First-principles data

KLi2VSe4 (I-42m)
functional: WC
hole mass (harmonic mean over directions): 0.641 m_e

silver aluminium telluride (P-4m2, No. 115)
functional: mBEEF
hole mass (harmonic mean over directions): 0.300 m_e

CsKCa2Sb2 (P4mm, No. 99)
functional: DFT (PBEsol)
hole mass (harmonic mean over directions): 0.847 m_e
shear modulus (Hill average): 8.52 GPa
Young's modulus (Hill average): 22.23 GPa
elastic constant C11: 38.48 GPa
elastic constant C12: 5.45 GPa

SrLa2SnO6 (R3, No. 146)
functional: DFT (PBEsol)
remark: doubtful
hole mass (harmonic mean over directions): 1.672 m_e

Rb2SF4Cl2 (I4/m, No. 87)
functional: r2SCAN meta-GGA
hole mass (harmonic mean over directions): 2.138 m_e

ordered InP0.75Sb0.25 (I-42m, No. 121)
functional: N12
hole mass (harmonic mean over directions): 0.100 m_e
shear modulus (Hill average): 31.41 GPa
Young's modulus (Hill average): 80.44 GPa
elastic constant C11: 88.95 GPa
elastic constant C12: 47.04 GPa

InSbSSe2 (P3m1, No. 156)
functional: LAK
hole mass (harmonic mean over directions): 0.561 m_e

Cd2MgSeTe2 (P3m1, No. 156)
functional: DFT (PBEsol)
hole mass (harmonic mean over directions): 0.199 m_e
shear modulus (Hill average): 13.67 GPa
Young's modulus (Hill average): 37.01 GPa
elastic constant C11: 64.30 GPa
elastic constant C12: 32.87 GPa